Computed values

Within HSEsol, BaSr2Tc3O9 (I4/mmm) is found to have a net magnetic moment of 0.0 μB per atom. Within r²SCAN+rVV10, V₂SiSe₅ (Cm) (remark: the magnetic order is undecided) is found to have a largest atomic moment of 1.88 μB, a magnetisation of 0.20 T, a size of the spin polarisation at Fermi level of 84 % and a lead of parallel spins over the best other order of -3 meV per magnetic atom. KBaHgSb (P4/nmm) was studied in r2SCAN, where its density equals 5.63 g/cm³, its energy above competing phases equals 8 meV/atom and its cohesive energy equals 2.28 eV/atom. Ga₂O(CN₂)₂ (P3̄c1) was studied in r²SCAN+rVV10, where its volume equals 11 Å³ per atom. Within r²SCAN+U, SrV₄O₁₀ (P1̄) is found to have a theoretical least direct gap of 1.24 eV. Within r2SCAN, Ta₂NbC₃ (Immm) is found to have a formation energy of -0.7 eV per atom. Within r2SCAN, AgNiPd3Se4 (P21) is found to have a shear modulus of 27 GPa and a Young's modulus of 74 GPa. ScIrS₃ (R3̄m) was studied in r²SCAN+rVV10, where its formation energy equals -1.2 eV per atom. V5Mn2Zn3 (Pmma) was studied in r2SCAN, where its formation energy equals -0.1 eV per atom. Ba₂Sm₂Zn₂MnFeO₁₀ (P4̄m2) was studied in r2SCAN, where its density equals 6.86 g/cm³. ordered CaSn₀.₅Si₀.₅Te₃ (P1̄) was studied in r2SCAN, where its density equals 4.71 g/cm³, its energy above competing phases equals 35 meV/atom and its cohesive energy equals 3.40 eV/atom. Within r²SCAN+rVV10, GeIrF₈ (C2/c) is found to have a volume of 12 Å³ per atom. Within r2SCAN, the (112̄0) facet of wurtzite beryllium sulphide is found to have an ionization potential of 6.8 eV. PbCuO₂ (Imma) was studied in r²SCAN+U, where its volume equals 14 Å³ per atom. Within r²SCAN+U, Cr3WO6 (R3) is found to have a formation energy of -2.2 eV per atom. Y₄CoSi₂ (I4/mmm) was studied in r2SCAN, where its largest atomic moment equals 1.47 μB, its magnetisation equals 0.00 T, its size of the spin polarisation at Fermi level equals 0.00 % and its lead of parallel spins over the best other order equals -5 meV per magnetic atom.